KNdAg6Sc3NbO12 (P312, no. 149), (2-1-12) facet / r²SCAN / surface formation energy: 0.82 J m⁻²
CuAl2S4 (Fd-3m, no. 227) / r²SCAN / formation enthalpy: -0.96 eV per atom